Simulation summary

Within r²SCAN on r²SCAN+rVV10 geometries, an Al atom (in C2H6Al; bonded to 2 C, and to 2 O and 2 Mg of the surface) of the adsorbed product of the step AlMe3 → AlMe2* + Me* on clean MgO(100) (coverage 0.71 per nm²) (remark: the product may have lower forms) is found to have a ground-state partial charge on Al from Bader analysis of 2.33 e, a final-state Bader charge of Al, including the core-hole charge of 2.45 e and an adsorbate Bader electron gain in the core-hole state (overstates charge transfer) of 0.32.